{"compound": "ordered Ba0.25Sr0.5Ca0.25Te", "space_group": "P2/m, no. 10", "system": "Cl_Te defect (next to 2 Ba, 1 Ca and 3 Sr), 1 in 16", "method": "mBEEF", "remark": "doubtful: it includes the strain energy of another functional's geometry", "substitution energy E_sub [eV]": -0.02}
{"compound": "RhPdZnGa", "space_group": "P4mm, no. 99", "system": "(110) surface plane, 12.9 Å film", "method": "HSE06", "D(E) averaged from about 0.2 eV below to about 0.2 eV above E_F [states/eV per atom]": 0.232}
{"compound": "ordered Sr0.25Ca0.75Zn2", "space_group": "Cm, no. 8", "system": "N_i⁰ defect, 36-atom cell, from the pure elements", "method": "r2SCAN", "formation enthalpy [eV]": -0.29}
{"compound": "SiGe2N4", "space_group": "P21/m, no. 11", "system": "(010) surface plane, 7.6 Å film", "method": "HSE06@PBE", "ionization potential [eV]": 6.72}
{"compound": "rammelsbergite (NiAs2)", "system": "(100) surface plane, 7.1 Å film", "method": "r2SCAN", "γ_surf [J m⁻²]": 1.36}
{"compound": "La4GaSb", "space_group": "C2/c, no. 15", "method": "MACE-MPA-0 (machine-learned potential)", "bulk modulus B_0 [GPa]": 34}
{"compound": "Li12TaBi3O16", "space_group": "R3m", "method": "SCAN", "average electron effective mass [m_0]": 0.67}
{"compound": "Ta2NbMo9", "space_group": "Immm", "method": "PET-OMAD-S (machine-learned potential)", "mean atomic volume [A^3/atom]": 15.8}
{"compound": "CaHfN2", "space_group": "R-3m, no. 166", "system": "(11-20) surface plane, 11.4 Å film", "method": "r2SCAN", "γ_surf [J m⁻²]": 2.28}
{"compound": "Y3MoC3", "space_group": "Cmcm, no. 63", "method": "HSE06", "bulk modulus B_0 [GPa]": 122}
{"compound": "Ti6PtTe2", "space_group": "P-62m", "system": "(10-10) surface, 12.5 Å film", "method": "r2SCAN", "γ_surf [J m⁻²]": 1.34}
{"compound": "Fe13Co2Pt", "space_group": "P4/mmm", "method": "PBEsol", "enthalpy of formation [eV atom⁻¹]": -0.01}
{"compound": "MoFe4", "space_group": "I4/mmm, no. 139", "system": "(001) surface plane, 14.5 Å film", "method": "PBEsol", "D(E) averaged from about 0.2 eV below to about 0.2 eV above E_F [states/eV per atom]": 1.008, "spin polarisation of the electronic states near the Fermi level [%]": -16.95, "max. atomic spin moment m_s [Bohr magnetons]": 2.911}
{"compound": "TaVMo2O11", "space_group": "R3m, no. 160", "method": "r2SCAN+D3(BJ)", "remark": "doubtful", "hole effective mass (harmonic mean over directions) [m_0]": 2.492}
{"compound": "Rh4Pt5Zn", "space_group": "P4/mmm, no. 123", "system": "(101) surface plane, 5.4 Å film", "method": "WC", "remark": "doubtful: it includes the strain energy of another functional's geometry", "γ_surf [J m⁻²]": 2.42}
{"compound": "PtB", "space_group": "I4/mmm, no. 139", "system": "(100) surface plane, 5.7 Å film", "method": "r2SCAN", "γ_surf [J m⁻²]": 2.09}
{"compound": "HfTiN", "space_group": "C2/m, no. 12", "system": "(001) surface plane, 14.5 Å film", "method": "PBEsol", "γ_surf [J m⁻²]": 2.13}
{"compound": "InAuCuBi", "space_group": "P3m1, no. 156", "system": "(11-20) surface plane, 8.7 Å film", "method": "r2SCAN", "D(E) averaged from about 0.2 eV below to about 0.2 eV above E_F [states/eV per atom]": 0.531}
{"compound": "InGa2N3", "space_group": "Pmn21", "system": "Cd substituting for In, 1 in 4", "method": "HSE06", "remark": "doubtful: it includes the strain energy of another functional's geometry", "substitution energy E_sub [eV]": 2.76}
{"compound": "ordered Sr0.5Ca0.5Co2B2", "space_group": "F222, no. 22", "method": "PBEsol", "mean atomic volume [A^3/atom]": 12.2}
{"compound": "Ni2Si", "space_group": "Pmmn, no. 59", "system": "V_Ni⁰ defect (12-fold site), 36-atom cell", "method": "PBEsol", "D(E) averaged from about 0.4 eV below to about 0.4 eV above E_F [states/eV per atom]": 0.469}
{"compound": "A15 Nb3Ir", "system": "Bi on the Ir site, 1 in every 8 substituted", "method": "r2SCAN", "D(E) averaged from about 0.4 eV below to about 0.4 eV above E_F [states/eV per atom]": 0.768}
{"compound": "Zr2Ti3Ir", "space_group": "R-3m, no. 166", "system": "Hf_Ti defect, 1 in 12", "method": "HSE06", "substitution energy E_sub [eV]": 0.34}
{"compound": "HfAuAg", "space_group": "I4mm, no. 107", "system": "C_i⁰ defect, 27-atom cell, from the pure elements", "method": "vdW-DF3-opt2", "remark": "doubtful: it includes the strain energy of another functional's geometry", "formation enthalpy [eV]": 2.02}